Calculated properties

decomposition of adsorbed Rh(C2H4)F5 to adsorbed RhF5 and adsorbed C2H4 on Al/Rh-terminated RhAl(110) by optB88-vdW//rev-vdW-DF2 (remark: this method puts whole depositions too far uphill) -> reaction energy with each species adsorbed separately -1.14 eV
aqueous ligand substitution [CrO2(O2)(OH)]⁻ + H2O2 → [CrO(O2)2(OH)]⁻ + H2O, ligand, in any protonation state: peroxide by r2SCAN-D4/SMD//B3LYP-D4 with no outer waters (remark: not checked against measurements, and ωB97M-V/SMD's mean absolute error on binding constants is 8.1 log units) -> log K value for the reaction at 25 °C 4.0
Hg1 Sn1 Sr1 in P63mc, #186, r2SCAN-optimized geometry by PBEsol + Boltzmann transport with a constant mean free path (remark: the same calculation in r2SCAN missed its lab check) -> 295 K Hall concentration (unsigned, from the mean Hall coefficient) 0.124 ×10²² cm⁻³, μ_H(295 K) per nm of mean free path 7.06 cm²/Vs
Ir(111), with a quarter layer of O in fcc hollows (2×2), surface Ir atom (bonded to 9 Ir, and to Si of the adsorbate; 1.2 Å below the adsorbate-free surface's top heavy atom) beside reacted SiH3 (split into Si (on Ir and O), OH (with O from the slab, with no bond to the surface) and 2 × H (on Ir)), coverage 0.98 per nm² by RPBE ΔSCF on r2SCAN+rVV10 geometries (remark: its lab check passed, but had no case like this; other products may be lower) -> binding energy E_b of the iridium 4f7/2 level with respect to the Fermi energy after calibration to one experimental line 60.54 eV, ΔE_B(Ir 4f7/2) relative to the substrate line -0.27 eV
amorphous SiO2 film surface with an areal OH density of 4.1/nm², MoO2Cl2 adsorbed on a full inhibitor layer of HCOOH (bound by HCOOH + OH* → CHO2* + H2O; 4.1 per nm²), less one molecule per cell,, surface cell area 1.45 nm² by ωB97M-V//r2SCAN+rVV10 (remark: not checked against measurements; one patch of a glass that a learned potential made; the slab has a lower form) -> molecular adsorption energy (negative if bound) -1.06 eV
beta-SiC, Cd_C by r²SCAN (remark: the spin is unsure) -> number of singly occupied orbitals in the +4 charge state 0.0, number of singly occupied orbitals in the +3 charge state 1, on-site magnetic moment of Cd in the +3 charge state, integrated over the PAW sphere 0.05 μB
cyclo[CH2CH2CH2CHCH] adsorbed on Al-terminated γ-TiAl(110) by rev-vdW-DF2 -> maximum C–C bond distance in the adsorbate 1.55 Å
product complex of the gas-phase protolysis RuCp2 + HCOOH → Ru(HCOO)Cp + CpH, multiplicity = 1 by PBE0-D3(BJ)//ωB97X-D3(BJ) (remark: not checked against measurements) -> H_rel (298 K, separated reactants as zero) 97.6 kJ mol⁻¹
the gas-phase dissociative ionization e⁻ + TeF3 → TeF2 + F⁺ + 2 e⁻ by CCSD(T)//ωB97X-D3(BJ) (remark: not checked against measurements) -> thermochemical reaction threshold ΔE(0 K) 20.56 eV
amorphous Ga2O3, Ga atom (bonded to 4 O; to 5 O without the defect; 2.48 Å from the defect) at an O vacancy (charge 0; the missing O was bonded to 3 Ga; nearest metals Ga at 1.5 Å, Ga at 1.6 Å, Ga at 2.5 Å, Ga at 3.3 Å and Ga at 3.3 Å) by HSE06 on r2SCAN geometries (remark: such values missed their lab check; a learned potential made the glass; the sign means little, as η is near 1) -> nuclear quadrupole coupling constant C_Q of ⁷¹Ga -18.7 MHz
Nb in Im-3m, jump of one solute V atom into a neighboring Nb vacancy, 2.86 Å jump with fractional vector 0.5, 0.5, 0.5 by GGA-PBEsol (remark: not checked against measurements; not relaxed in its magnetic state) -> migration barrier 0.76 eV
gaseous ClF3 by PBE0-D3(BJ) -> magnitude of the dipole moment 0.56 D, ε_HOMO -9.82 eV, theoretical HOMO-LUMO energy gap 6.10 eV, ZPE 19.0 kJ mol⁻¹, entropy at 298 K and standard pressure 281 J/(mol K), harmonic frequency of the strongest IR band 719 cm^-1
sapphire (Al2O3), W_Al, charge q = 0, 2S = 3, n_def = 1×10²⁰ cm⁻³ by HSE06 (partly with r2SCAN force constants) + T-matrix and Boltzmann transport (remark: the same calculation in r2SCAN missed its lab check; leaves out scattering by the defect's spin or reorientation) -> average phonon-defect scattering rate at 2 THz due to force-constant changes only 0.47 ns⁻¹, average phonon-defect scattering rate at 3 THz due to force-constant changes only 2.4 ns⁻¹, average phonon-defect scattering rate at 4 THz due to force-constant changes only 7.6 ns⁻¹, average phonon-defect scattering rate at 6 THz due to force-constant changes only 35 ns⁻¹, average phonon-defect scattering rate at 8 THz due to force-constant changes only 57 ns⁻¹, average phonon-defect scattering rate at 12 THz due to force-constant changes only 110 ns⁻¹
monoclinic HfO2 in P21/c, vacancy of Hf next to interstitial H, in its lowest form at each charge by HSE (remark: it may have changed its form; not checked against measurements) -> defect level E(-1/-3) − E_v, uniaxially stressed along [100] to -1% strain 1.848 eV
removal of one chlorine atom from an isolated SiHCl2I molecule to leave SiHClI by ωB97M-V//ωB97X-D3(BJ) (remark: not checked against measurements) -> bond dissociation energy at 0 K 4.66 eV
LiCaSn in P-6m2, r2SCAN structure by r²SCAN -> ρλ along the a axis at constant λ 31.7 ×10⁻¹⁶ Ω m², ρ₀λ product along c (constant mean free path approximation) 45.1 ×10⁻¹⁶ Ω m², ρλ product (constant mean free path, from the direction-averaged conductivity) 35.1 ×10⁻¹⁶ Ω m²
rutile MgF2 in P42/mnm, O on F's site by r2SCAN with HSE06 band edges (remark: the carriers may be the host's own; a charge may not be stable; the host's gap may be too narrow; this method missed its lab check) -> transition level ε(+1/0) measured from the VBM 1.39 eV, transition level ε(+1/0) measured down from the CBM 8.08 eV
MoN in Pnma, W migration by the vacancy mechanism, on Mo's site, paired with a vacancy of Mo, axes b < c < a by optB86b-vdW on r2SCAN geometries (remark: the same calculation in r2SCAN missed its lab check; the perfect host can distort, which makes this less sure) -> activation energy for diffusion with a frozen-in vacancy concentration 2.82 eV
otherwise bare In0.25Ga0.75N(10-10), reaction Mg(C5H5)2(g) + NH2* → NH(MgC5H5)* + C5H6(g) (exchange with a surface group; the two bonds swap partners) at a surface Ga atom, H* on an N next to the site, 1.39 nm² cell by RPBE//r2SCAN+rVV10 (remark: not checked against measurements; one random arrangement of the alloy) -> energy of the separated products relative to the separated reactants 0.12 eV, energy of reaction from isolated reactants to adsorbed products, before any product desorbs 0.30 eV, desorption energy of the volatile product -0.17 eV
single gas-phase pair of neutral Zn and Sb atoms, lowest-lying state found, central collision (b = 0), energy in the centre-of-mass frame by scalar-relativistic CCSD(T) (remark: not checked against measurements) -> minimum interatomic separation R_min in a collision at 1 eV 2.203 Å, minimum interatomic separation R_min in a collision at 3 eV 1.904 Å, minimum interatomic separation R_min in a collision at 10 eV 1.641 Å, minimum interatomic separation R_min in a collision at 30 eV 1.383 Å, minimum interatomic separation R_min in a collision at 100 eV 1.111 Å, minimum interatomic separation R_min in a collision at 300 eV 0.882 Å
W(NtBu)2(NMe2)2 adsorbed on Si(111), with one CH3 on each top Si atom, molecularly adsorbed at 0.65 per nm² by rev-vdW-DF2//r2SCAN+rVV10 (remark: not checked against measurements) -> adsorption energy, defined as E(adsorbate/surface) − E(surface) − E(free adsorbate) -0.58 eV
amorphous indium gallium oxide with an atomic In:Ga ratio of 2:1, In atom (bonded to 5 O; to 6 O without the defect; 3.30 Å from the defect) at interstitial H (charge +1; as a hydroxyl; nearest metals Ga at 2.3 Å, Ga at 2.5 Å, In at 2.7 Å, In at 3.1 Å and In at 3.3 Å) by r²SCAN (remark: such values missed their lab check, which had only other elements; a learned potential made the glass; includes a lasting rearrangement of the glass) -> ¹¹⁵In NMR quadrupolar coupling parameter C_Q 230 MHz, electric-field-gradient (EFG) asymmetry η 0.87
wurtzite InN, P_N, direction-averaged, at a neutral defect density of 1e20 cm^-3 by PBEsol (partly with r2SCAN force constants) + T-matrix and Boltzmann transport (remark: the same calculation in r2SCAN missed its lab check; the host's gap nearly or wholly closes in this functional) -> relative reduction in κ_ph (300 K) 42 %, 1/κ_defective − 1/κ_pristine at 300 K 6.5 m K/kW
reaction Ti(CH3)2Cp2(g) + 2/3 Si3H8(g) → TiSi2(s) + 12/5 CpH(g) + 52/15 H2(g) by r2SCAN+rVV10//rev-vdW-DF2 (remark: this method missed its lab check, putting depositions too far uphill) -> ΔE_elec of reaction 1.33 eV, Gibbs reaction energy at 200 °C, all gases at 1 bar each -1.37 eV, Gibbs reaction energy at 300 °C, all gases at 1 bar each -1.86 eV, Gibbs reaction energy at 400 °C, all gases at 1 bar each -2.35 eV